formula	symmetry	case	functional	remark	result	measured
MgSnO3	Amm2	-	DFT-HSE06	-	maximum zone-centre phonon frequency ω<sub>max</sub> of the modelled cell 776.6 1/cm	-
MnSn2	I4/mcm	-	DFT (LDA)	-	D(E) averaged from about 0.4 eV below to about 0.4 eV above E<sub>F</sub> 0.797 states/eV per atom; spin polarisation near the Fermi level -24.75 %; highest spin magnetic moment among all atomic sites 2.582 μ_B	ordered moment 2.33 μB (for Mn)
Ga<sub>2</sub>Te<sub>5</sub>	I4/m, tetragonal	-	MACE-MPA-0 (machine-learned potential)	-	average volume per atom 32.8 Å³ per atom	-
KNaZr<sub>2</sub>O<sub>6</sub>	Cm, monoclinic	-	DFT-r2SCAN	-	maximum zone-centre phonon frequency ω<sub>max</sub> of the modelled cell 948.2 1/cm	-
Zr<sub>6</sub>N<sub>2</sub>O	P-31m, trigonal	-	DFT-HSE06	doubtful: it includes the strain energy of another functional's geometry	enthalpy of formation -1.49 eV atom⁻¹	-
Sc4In2AsTe	Cmmm	-	HISS	-	computed VBM–CBM gap 0.00 eV	-
Hf<sub>4</sub>NbVC<sub>6</sub>	C2/m, monoclinic	-	DFT-PBEsol	-	bulk modulus B<sub>0</sub> 269 GPa	-
Sc<sub>2</sub>Ni<sub>3</sub>Pt	R-3m, rhombohedral	-	DFT-r2SCAN	-	enthalpy of formation -0.71 eV atom⁻¹	-
RbZn<sub>4</sub>P<sub>2</sub>Bi	R-3m, rhombohedral	-	DFT-HSE06	-	enthalpy of formation -0.25 eV atom⁻¹	-
CeSnO<sub>4</sub>	P4/mmm, tetragonal	-4.5% (001) biaxial strain	rev-vdW-DF2	-	computed VBM–CBM gap 0.65 eV	-
Ta<sub>2</sub>O<sub>5</sub>	Pmmn, orthorhombic	-	DFT-r2SCAN	-	lowest ω<sub>opt</sub>(Γ) (< 0 if imaginary) 26.93 1/cm; average lattice thermal conductivity at 300 K 12.66 W m-1 K-1; average lattice thermal conductivity of the isotopically pure crystal at 300 K 12.66 W m-1 K-1	Ta2O5 (phase not stated): thermal conductivity 0.12 W/(m K) (cross-plane, 0.5-2.0 um sputtered film on silicon)
AlNbO4	F-43m	-	SOGGA11	-	average volume per atom 23.8 Å³ per atom	-
Ti2Ag4Ni2B	I4/mmm	-	rMS-RPBEl	-	D(E) averaged from about 0.2 eV below to about 0.2 eV above E<sub>F</sub> 0.775 states/eV per atom; spin polarisation near the Fermi level 46.14 %; highest spin magnetic moment among all atomic sites 1.301 μ_B	-
La6As3P	Cm	+1% uniaxial strain along [100]	DFT-r2SCAN	-	lowest ω<sub>opt</sub>(Γ) (< 0 if imaginary) 59.46 1/cm	-
YLa	P-3m1, trigonal	-	PET-OMAD-S (machine-learned potential)	-	enthalpy of formation 0.04 eV atom⁻¹	-
NiPd2Pt3Sb6	R-3	-	r2SCAN+rVV10	-	D(E) averaged from about 0.4 eV below to about 0.4 eV above E<sub>F</sub> 0.478 states/eV per atom; formation energy referenced to the P-3m1 phases of NiPtSb<sub>2</sub> and PdPtSb<sub>2</sub> 12.76 meV per atom	-
Na2TlGaSe6	Cm	-	PET-OMat-S (machine-learned potential)	-	modulus of rigidity (Hill average) 7.17 GPa; Hill-averaged Young's modulus 19.00 GPa; Poisson's ratio (Hill) 0.325; v<sub>L</sub> (polycrystal) 2.468 km s⁻¹; speed of sound (shear waves, polycrystal) 1.257 km s⁻¹; Debye temperature from elastic constants 136.4 K	-
In<sub>2</sub>GaAs<sub>2</sub>Sb	P-3m1, trigonal	-	PET-MAD-S 1.6 (machine-learned potential)	-	average volume per atom 23.2 Å³ per atom	-
BaCdPt<sub>2</sub>Al	I-4m2, tetragonal	lattice parameters set to BaCdPt<sub>2</sub>In values	r2SCAN+D3(BJ)-ATM	-	D(E) averaged from about 0.2 eV below to about 0.2 eV above E<sub>F</sub> 0.454 states/eV per atom	-
Zr4PtCu	P4/mmm	-	r2SCAN+rVV10	-	D(E) averaged from about 0.4 eV below to about 0.4 eV above E<sub>F</sub> 0.645 states/eV per atom	-
HfTiAuCu	P4mm	-	DFT-PBEsol	doubtful: it relaxed to a cell whose proportions differ from the given one's by over 8%	average volume per atom 16.4 Å³ per atom	-
Sr<sub>2</sub>Ir<sub>2</sub>GaSi	P4mm, tetragonal	lattice parameters set to Sr<sub>2</sub>Ir<sub>2</sub>GaGe values	WC	-	D(E) averaged from about 0.2 eV below to about 0.2 eV above E<sub>F</sub> 0.489 states/eV per atom	-
InGa<sub>3</sub>AsSb<sub>3</sub>	P3m1, trigonal	-	vdW-DF-C09	-	average volume per atom 29.3 Å³ per atom	-
CdHgZn5O7	R3m	-	MACE-MPA-0+D3(BJ) (machine-learned potential)	-	lowest ω<sub>opt</sub>(Γ) (< 0 if imaginary) 10.90 1/cm	-